Simulation summary

MgPbSnTe3 [No. 156], +3% [0001] uniaxial strain, lateral dimensions fixed / LDA / E_strain 5.721 meV atom⁻¹ / uniaxial normal stress (compression negative) 2.213 GPa
zinc blende CdTe [No. 216], [001]–[110] shear strain: +1.5% / MS0 / E_strain 0.496 meV atom⁻¹ / shearing stress 0.314 GPa
CoFeNiPt [No. 47], -0.5% isotropic strain within the (001) plane / EAM (force field) / E_strain 0.234 meV atom⁻¹ / ⟨σ∥⟩ (tension positive) -0.652 GPa
Hf3ZrS5Te3 [P3m1], +1.6% biaxial strain in the (0001) plane / r2SCAN+D3(BJ) / E_strain 4.480 meV atom⁻¹ / ⟨σ∥⟩ (tension positive) 1.853 GPa